Simulation summary

## tetragonal HfGeO4 (space group #113)
revTPSS results
average electron effective mass: 0.38 m₀